Calculated properties

Q: What does r2SCAN+U give for TiCrLaCaO$_6$ (#4)?
A: The lowest optical phonon frequency is 92 cm^-1.

Task: estimate the r2SCAN+rVV10 result for In$_2$BaO$_4$ (#62).
Answer: lowest optical phonon frequency 59 cm^-1, maximum zone-center phonon frequency with LO-TO splitting 560 cm^-1, summed width of the hyperbolic frequency windows 150 cm^-1 and wavenumber of the lowest infrared-active vibration 89 cm^-1

Task: estimate the r2SCAN+rVV10 result for CuBiTe$_2$ (#62).
Answer: lowest optical phonon frequency 18 cm^-1 and maximum zone-center phonon frequency with LO-TO splitting 178 cm^-1

Task: estimate the r2SCAN+U result for V$_4$Ni$_2$O$_9$ (#9).
Answer: lowest optical phonon frequency 105 cm^-1

Task: estimate the r2SCAN result for Gd2Hf2O7 (Fd-3m).
Answer: lowest optical phonon frequency 35 cm^-1

Q: What does r2SCAN+U give for calcite-type VBO$_3$ (#167)?
A: The lowest optical phonon frequency is 249 cm^-1.

Task: estimate the r2SCAN+rVV10 result for SnPb$_3$Te$_4$ (#123).
Answer: lowest optical phonon frequency -40 cm^-1 and maximum zone-center phonon frequency with LO-TO splitting 122 cm^-1

Task: estimate the r2SCAN+rVV10 result for MgSrF$_4$ (#36).
Answer: lowest optical phonon frequency 62 cm^-1, maximum zone-center phonon frequency with LO-TO splitting 590 cm^-1, summed width of the hyperbolic frequency windows 338 cm^-1 and wavenumber of the lowest infrared-active vibration 62 cm^-1

Task: estimate the r2SCAN+U result for V$_2$LiO$_5$ (#31).
Answer: lowest optical phonon frequency 60 cm^-1

Q: What does r2SCAN give for Nb$_2$DyK$_3$O$_8$ (#164)?
A: The lowest optical phonon frequency is -28 cm^-1.

Q: What does r2SCAN+U+rVV10 give for monoclinic MoY$_2$O$_6$?
A: The lowest optical phonon frequency is 93 cm^-1, the maximum zone-center phonon frequency with LO-TO splitting is 881 cm^-1, the wavenumber of the lowest infrared-active vibration is 93 cm^-1 and the static birefringence is 1.002.

Q: What does r2SCAN+U give for rhodonite (MnSiO$_3$) (#2)?
A: The lowest optical phonon frequency is 62 cm^-1.